Calculated properties

| compound | symmetry | system | method | remark | result |
|---|---|---|---|---|---|
| zinc-blende InP | F-43m | Sb on In's site, in its lowest form at each charge | HSE | - | triply degenerate eigenvalue of the elastic dipole tensor (q = +1, E$_F$ = E$_v$, > 0 for dilatation of the crystal) 3.6 eV |
| reaction of CoH* with H* forming Co* and H$_2$* on Co/Si-terminated CoSi$_2$(110) | - | - | rev-vdW-DF2 | this method missed its lab check; only an estimate, as no saddle converged | activation energy relative to the separately adsorbed reactants 0.36 eV |
| bare NiSi (010) substrate (Pnma axes, b < a, c) | - | F atom (in F2S; bonded to S; F-S 1.62 Å) of reacted SF4 (split into F2S (on Ni) and 2 × F (on Si)), coverage 0.89 per nm² | PBEsol ΔSCF on r²SCAN+rVV10 geometries | not checked against measurements; the thin slab distorts; the surface is metastable, as it has a lower form; other products may be lower | ΔE$_B$(F 1s) + Φ(adsorbate-free surface), relative to the average over 4 F bonded to S in gaseous SF$_4$ -3.93 eV |
| atomic Cl on the Co/Si-terminated CoSi(100) surface | - | 1.3 Cl atoms/nm², most stable site | BEEF-vdW on rescaled rev-vdW-DF2 geometries | the same calculation in rev-vdW-DF2 missed its lab check on pure metals; the clean slab may be magnetic | adsorption energy of Cl referenced to gaseous HCl minus ½ H$_2$, negative if exothermic -1.07 eV |
| interstitial oxygen in amorphous gallium zinc oxide (Ga:Zn = 2:1) | - | mean over sites | DD-PBE0 + transition-state theory with r²SCAN prefactors | a learned potential made the glass; not checked against measurements; a lower hop is often missed | decimal logarithm of the per-second rate at which the extra oxide ion moves on over the lowest barrier, charge -2, at 100 °C -0.3; decimal logarithm of the per-second rate at which the extra oxide ion moves on over the lowest barrier, charge -2, at 250 °C 3.6; decimal logarithm of the per-second rate at which the extra oxide ion moves on over the lowest barrier, charge -2, at 400 °C 5.7 |
| bare Rh(111) | - | ordered monolayer of the alkyne C12H5F17 (R-C≡CH → RCC* + ½ H2, R = 1H,1H,2H,2H-perfluorodecyl), 2.68 molecules per nm², 1 per cell | rev-vdW-DF2 | this kind of calculation missed its lab check; such changes were mostly too negative | ΔWF upon coating -0.16 eV |
| non-crystalline In–Ga–Zn oxide with [In]:[Ga]:[Zn] = 2:1:2 | - | O atom (bonded to 2 In and 1 Ga at 1.87 to 2.09 Å), defect-free, quenched sample 7 | HSE06 on r²SCAN geometries | such values missed their lab check; a learned potential made the glass | ¹⁷O quadrupole coupling constant (C_Q) 5.28 MHz |
| cubic carborundum | F$\bar{4}$3m | in compression along [100], other stresses relaxed | RPBE | - | σ$_{true}$ (compression positive) at compressive strain ε = 24% 45.0 GPa; σ$_{true}$ (compression positive) at compressive strain ε = 26% 45.9 GPa; σ$_{true}$ (compression positive) at compressive strain ε = 28% 47.0 GPa; σ$_{true}$ (compression positive) at compressive strain ε = 30% 48.3 GPa |